{"formula": "ordered Hf₀.₅Zr₀.₅O₂", "sg": "Pc, #7", "case": "Sc_{Hf}–V_{O} center, polar orthorhombic phase, Hf and Zr in alternate (001) planes, charge 0, spin 1/2, on the O site with 2 Hf and 1 Zr at a mean 2.11 Å, about C1 symmetry, nucleus: Zr with 6 O at 2.02 to 2.22 Å, with the most spin", "xc": "DD-PBE0 on HSE06 geometries", "remark": "the isotropic part is numerically unsure by about 3 MHz; the isotropic part lacks core polarization", "⁹¹Zr Fermi contact term A_iso [MHz]": -70.6}
{"formula": "monoclinic ZrO₂", "sg": "P2₁/c, #14", "case": "Cl_{O}–Mg_{Zr} center, charge 0, spin 1/2, on the O site with 3 Zr at a mean 2.09 Å, about C1 symmetry, nucleus: Zr with 6 O at 2.05 to 2.25 Å and 1 Cl at 2.67 Å, 5.1 Å from the atom with the most spin", "xc": "DD-PBE0 on HSE06 geometries", "remark": "this charge is never the stable one; the isotropic part is numerically unsure by about 3 MHz; the isotropic part lacks core polarization", "⁹¹Zr Fermi contact term A_iso [MHz]": -2.55}